{"formula": "hydroxylated monoclinic ZrO2(-111), with 4.5 bridging OH per nm²", "case": "reaction O-H* + O-ZrBr3* → (O)2ZrBr2* + HBr (later ligand exchange; following O-H* + ZrBr4 → O-ZrBr3* + HBr; the grafted Zr is bonded to two O and one OH of the surface), 1.33 nm² cell", "xc": "ωB97M-V//r2SCAN+rVV10", "remark": "r2SCAN+rVV10 missed its lab check on barriers; may be largely strain; the saddle may be that of another motion", "activation energy from an intermediate [eV]": 2.16, "reverse reaction barrier measured from an intermediate [eV]": 1.64, "overall activation energy, largest rise from any state to a later one, with desorption included [eV]": 2.59}
{"formula": "Ge(111) whose top-layer Ge atoms each carry one H", "case": "etch step (*Ge)3Ge(NH2) + HCl(g) → (*Ge)2GeCl(NH2) + *GeH (HCl breaking the Ge-Ge back bond), 1.25 nm² surface cell", "xc": "rev-vdW-DF2//r2SCAN+rVV10", "remark": "r2SCAN+rVV10 missed its lab check on barriers; a higher saddle may lie on the way", "barrier height measured from the adsorbed state [eV]": 1.90, "transition state energy with respect to the separated reactants [eV]": 1.23, "backward reaction barrier [eV]": 0.89}
{"formula": "bare (010) surface of β-Ga2O3", "case": "ligand transfer O* + BF3 → O-BF2* + F*, which hands F to a top Ga atom (originally bonded to 3 O), 1.37 nm² surface cell", "xc": "HSE06-D3(BJ)//r2SCAN+rVV10", "remark": "not checked against measurements; the surface is metastable, as it has a lower form", "barrier height measured from the adsorbed state [eV]": 0.23, "transition state energy with respect to the separated reactants [eV]": -2.16, "backward reaction barrier [eV]": 0.54}
{"formula": "α-cristobalite SiO2(101) with 4.9 single silanols per nm²", "case": "etch step (*O)3Si(NH2) + HF(g) + H2O(g) → (*O)2SiF(NH2) + *OH + H2O(g) (HF breaking the Si-O back bond, with H2O as the proton's relay), 1.63 nm² cell", "xc": "HSE06-D3(BJ)//r2SCAN+rVV10 with a ωB97M-V cluster correction", "remark": "r2SCAN+rVV10 missed its lab check on barriers; a proton is already shared or passed in the adsorbed state; other bonds change too", "barrier height ΔE‡ above the adsorbed pre-reaction complex [eV]": 1.34}
{"formula": "otherwise hydrogen-terminated 4H-SiC(000-1) surface with steps one bilayer high", "case": "reaction BH2* → BH* + H* (decomposition of an adsorbed fragment; the group's H moves to a surface Si atom that is two bonds from its site) at two neighbouring atoms of a step's edge (Si-BH2 and bare Si), 2.62 nm² surface cell", "xc": "rev-vdW-DF2//r2SCAN+rVV10", "remark": "r2SCAN+rVV10 missed its lab check on barriers; a higher saddle may lie on the way", "forward reaction barrier, Ea,fwd [eV]": 0.74, "backward reaction barrier [eV]": 0.16}
{"formula": "(10-10) surface of AlN, otherwise clean", "case": "reaction GaCl2* → GaCl* + Cl* (decomposition of an adsorbed fragment; the group's Cl moves to a surface Al atom that is three or more bonds from its site, and its Ga atom bonds to a surface N atom that is two bonds from its site) at two bonded surface atoms (Al-H and N-GaCl2), 1.23 nm² supercell", "xc": "RPBE//r2SCAN+rVV10", "remark": "r2SCAN+rVV10 missed its lab check on barriers; the surface rearranged as it relaxed", "energy barrier from the path's initial state [eV]": 0.09, "ΔE‡_rev [eV]": 0.01}
{"formula": "H-terminated Si(100)-(2×1) (one H per dimer atom)", "case": "etch step (*Si)SiI3 → *SiI + SiI2(g) (SiI2 leaving; once the site has reacted with 2 HI), 1.18 nm² surface cell", "xc": "RPBE//r2SCAN+rVV10", "remark": "r2SCAN+rVV10 missed its lab check on barriers", "kinetic barrier [eV]": 1.13, "overall activation energy (maximum energy rise from any state to any later state, desorption included) [eV]": 1.13}
{"formula": "SnO2 in non-crystalline form", "case": "reaction Sn-O + H2 → Sn-H + H-O of one molecule with one Sn-O bond, at the bond giving the lowest saddle point located", "xc": "rev-vdW-DF2 on r2SCAN+rVV10 geometries", "remark": "barely checked against measurements; a learned potential made the glass; probably about 0.2 eV too low, to judge by coupled cluster on molecules; the search is unsure in glasses with a metal; reducing the cations instead may be far more favourable; the attacked bond doesn't fully break; the H passes by way of another atom", "energy barrier relative to the most stable pre-reaction complex at the bond [eV]": 0.14}
{"formula": "β-Si3N4(0001) functionalized with 6.0 NH2 and 6.0 NH per square nanometer", "case": "reaction N-H* + Ti(C5Me5)(OMe)3 → N-Ti(C5Me5)(OMe)2* + MeOH (first ligand exchange), 1.50 nm² supercell", "xc": "r2SCAN+rVV10", "remark": "this method missed its lab check on barriers", "intrinsic activation energy (adsorbed state to transition state) [eV]": 1.31, "TS energy relative to isolated reactants [eV]": 0.39, "Ea,rev (from adsorbed products) [eV]": 0.78, "overall activation energy (maximum energy increase from any state to any later state, including desorption) [eV]": 1.31}
{"formula": "(0001)-oriented LaF3 surface", "case": "ligand transfer F* + SiF2Cl2 → Cl* + SiF3Cl, which hands Cl to a top La atom (originally bonded to 9 F), 1.33 nm² surface cell", "xc": "rev-vdW-DF2//r2SCAN+rVV10", "remark": "r2SCAN+rVV10 missed its lab check on barriers; a higher saddle may lie on the way; other bonds change too", "barrier height measured from the adsorbed state [eV]": 0.40}
{"formula": "bare rutile-phase TiO2(110) slab", "case": "ligand transfer O* + Hacnac → O-H* + acnac* (acnac = 4-iminopent-2-en-2-olate), which hands acnac to a top Ti atom (originally bonded to 5 O), 1.15 nm² surface cell", "xc": "r2SCAN+rVV10", "remark": "not checked against measurements; sensitive to the slab's thickness", "barrier height measured from the adsorbed state [eV]": 0.63, "transition state energy with respect to the separated reactants [eV]": -1.49, "backward reaction barrier [eV]": 0.31}
{"formula": "hydroxylated α-Al2O3 substrate, (0001) face, bridging OH site density 15.3 nm⁻²", "case": "reaction W(CO)6 → W(CO)5* + CO (neutral ligand's displacement), 1.37 nm² surface cell", "xc": "ωB97M-V//r2SCAN+rVV10", "remark": "not checked against measurements; a lower path may exist", "ΔE‡ (from the adsorbed state) [eV]": 1.56, "ETS relative to separated reactants [eV]": 1.08, "activation energy of the reverse reaction starting from the adsorbed products [eV]": 0.81, "overall activation energy, largest rise from any state to a later one, with desorption included [eV]": 1.56}